First-principles data

Compound & Case & Method & Remark & Segregation energy per solute, mean, from its most favourable site in bulk Mo (negative if bound) [eV] \\
\hline
N at the asymmetric 52.2° grain boundary (3 -4 0)/(2 -11 10) (Σ75) in bcc Mo & lowest arrangement found, 5.37 solute atoms per nm² & RPBE & not checked against measurements & -1.78 \\